First-principles data

At the r²SCAN on HSE06 geometries level, Pt on Hf's site in HfZrO4 [Pc] (polar orthorhombic phase, Hf and Zr in alternate (001) planes, charge -1, spin 1/2, about C1 symmetry, nucleus: Zr with 7 O at 2.03 to 2.28 Å, 3.22 Å from the atom with the most spin) shows a site spin magnetisation (Voronoi-cell integration) of -0.002 electrons.
According to PBEsol on HSE06 geometries, a F interstitial defect paired with Se at a substitutional site (F_i–Se_Si) in diamond cubic Si [Fd-3m] (charge 0, spin 1/2, about Cs symmetry, nucleus: Si with 4 Si at 2.34 to 2.36 Å, 5.79 Å from the atom with the most spin, mean of 2 alike) (remark: probably depends on the cell's size; sensitive to the k-mesh) has a site spin magnetisation (Voronoi-cell integration) of 0.004 electrons.